DFT results

| compound | space group | system | functional | work function [eV] | experiment |
|---|---|---|---|---|---|
| LaMgGe | P4/nmm | (111) surface | r2SCAN | 3.62 | - |
| CsCl-type PdLu | Pm-3m, cubic | (211) facet | r2SCAN+rVV10 | 3.36 | - |
| CoMn3As3 | Pnma, orthorhombic | (110) facet | r2SCAN | 4.35 | - |
| PtMo5Ge2 | I4/mcm, tetragonal | (211) facet | r2SCAN | 4.52 | - |
| Ni4YAs2 | P42/mnm, tetragonal | (201) facet, spin-restricted | r2SCAN | 4.15 | - |
| Nb4WReB4 | P4/m | (201) surface | r2SCAN | 4.51 | - |
| Pd2CaAs2 | I4/mmm, tetragonal | (102) facet | r2SCAN | 3.66 | - |
| B1 lanthanum antimonide | - | (100) facet | r2SCAN+D4 | 3.87 | - |
| zirconium disilicide | Cmcm, orthorhombic | (131) facet | r2SCAN | 4.26 | ZrSi2 (Cmcm): work function = 3.95 eV |
| RhPtNi2O8 | P2/m, monoclinic | (10-1) facet | r2SCAN | 7.27 | - |
| Ag3As2O6 | P63/mcm, hexagonal | (11-21) facet | r2SCAN | 4.87 | - |
| Co2Pt6B | Fm-3m | (331) surface | r2SCAN | 5.11 | - |
| TaNi2Ir | Cmcm | (110) surface, no spin | r2SCAN | 5.04 | - |
| Ag2PdTi | P2/m, monoclinic | (001) facet | r2SCAN | 4.37 | - |
| Co3Si | P63/mmc, hexagonal | (20-21) facet | r2SCAN | 4.58 | - |
| Al3Cu2Sr | P6/mmm, hexagonal | (11-21) facet | r2SCAN | 3.68 | - |
| Co3Fe2 | I4/mmm, tetragonal | (107) facet | r2SCAN | 4.61 | - |
| YGa2Al | P-3m1 | (20-21) surface | r2SCAN | 3.97 | - |
| Cr5B4 | Immm | (071) surface | r2SCAN | 4.97 | - |
| GaRhCoSc | F-43m, cubic | (100) facet | r2SCAN | 3.95 | - |
| OsGa2 | Fddd | (111) surface | r2SCAN | 4.56 | - |
| InPtMg2 | P63/mmc, hexagonal | (11-26) facet | r2SCAN | 3.77 | - |
| KTi5Se8 | C2/m | (20-1) surface | r2SCAN | 3.38 | - |
| Mg2In3 | Cmmm | (041) surface | r2SCAN+rVV10 | 3.89 | - |